compound  case  method  remark  result
densified SiO2 glass  one Cl2 molecule, most stable site in a single supercell, center 2.53 Å from the nearest unperturbed host atom, shortest guest–host distance d(Cl–O) = 2.89 Å, static  r2SCAN+rVV10  the glass is a bond-switching model; for the intact gas, which may also react with the glass  molecular Bader charge 0.01 e; internuclear distance of the molecule's bond 1.971 Å; maximum displacement d_max of any glass atom 1.06 Å; deformation energy of the glass 0.16 eV; strain energy not recovered on removing the gas 0.09 eV
amorphous SiC:H with a hydrogen content of 42 at.% (simulation cell Si40C44H60)  one H2O molecule, at one cell's bottleneck, in a ring of 9 Si and 9 C atoms, centred 1.53 Å from the nearest atom of the undisturbed glass, closest contact H to H 1.79 Å, at the transition state  r2SCAN+rVV10  the glass is a bond-switching model  molecular Bader charge -0.04 e; maximum intramolecular bond distance 0.976 Å; maximum displacement d_max of any glass atom 0.80 Å; deformation energy of the glass 0.71 eV
glassy Si4O5N2  one Cl2 molecule, most stable site in a single supercell, center 2.55 Å from the nearest unperturbed host atom, shortest guest–host distance d(Cl–O) = 2.80 Å, static  r2SCAN+rVV10  a learned potential made the glass; for the intact gas, which may also react with the glass  molecular Bader charge -0.02 e; internuclear distance of the molecule's bond 1.976 Å; maximum displacement d_max of any glass atom 0.24 Å; deformation energy of the glass 0.14 eV
porous organosilicate glass (SiCOH) with two methyl groups to three Si (modelled as Si27C18O45H54)  one HF molecule, at one cell's lowest site, centred 2.62 Å from the nearest atom of the undisturbed glass, closest contact H to O 1.66 Å, at rest  r2SCAN+rVV10  the glass is a bond-switching model  molecular Bader charge -0.05 e; internuclear distance of the molecule's bond 0.956 Å; maximum displacement d_max of any glass atom 0.23 Å; deformation energy of the glass 0.06 eV